Computed values

Q: What does DFT (r2SCAN) give for tetragonal Ti₃WIr₂ [P4/mmm]?
A: The real part of the dielectric function at 633 nm is -3.4 and the imaginary part of the dielectric constant at a wavelength of 633 nm is 28.